First-principles data

Formula, Space group, Functional, ρ [g/cc], Energy relative to competing phases [meV atom⁻¹]
SrFe2SiO5, P2_1/c, r2SCAN+U, 4.13, 31